Calculated properties

* non-crystalline InGaZnO4 formed by cooling at 3 kelvin per picosecond, O atom (bonded to 3 In at 2.06 to 2.09 Å), defect-free quenched configuration #2: r2SCAN (remark: such values missed their lab check; a learned potential made the glass) ¹⁷O C_Q 4.45 MHz, quadrupolar asymmetry parameter ηQ 0.23